Calculated properties

[PBEsol] Ba2TiZrO6 (Amm2, no. 38): formation energy per atom = -3.34 eV/atom
[rev-vdW-DF2] Rb2TeBr3Cl3 (Cm, no. 8) (remark: doubtful: it includes the strain energy of another functional's geometry): formation energy per atom = -1.37 eV/atom
[r2SCAN] TaV2N3 (R32): formation energy per atom = -1.33 eV/atom
[PBEsol] Ti3IrPdIn3 (P-6): formation energy per atom = -0.49 eV/atom